We ran GGA-PBEsol on a neutral H vacancy in Ba4N2HBr [R-3m] (32-atom cell, from the pure elements) and found that its defect formation energy is 0.99 eV. We ran PET-OMAD-S (machine-learned potential) on a neutral Sn-site vacancy in Ta₃V₄Sn [#123] (32-atom cell, from the pure elements) and found that its defect formation energy is 3.92 eV.